Simulation summary

Boltzmann equation in r2SCAN+U, with Mo's mass set to 27 gives MoBO3 [R-3c, No. 167] (temperature: 300, mass of: Mo, mass: 27.0) an average frequency-normalised phonon broadening at 300 K from Boltzmann transport in r2SCAN+U with a modified mass for one element of 0.46 %, a fraction of κL due to wave-like tunneling at 300 K from the r2SCAN+U Boltzmann transport equation with one element's atomic mass altered of 1.01 %, a four-phonon scattering fraction for heat-carrying phonons at 300 K (BTE, r2SCAN+U, one element's mass changed) of 5.3 % and a mean free path above which phonons carry half of the heat at 300 K (Boltzmann transport equation, r²SCAN+U, altered mass for one element) of 62.6 nm.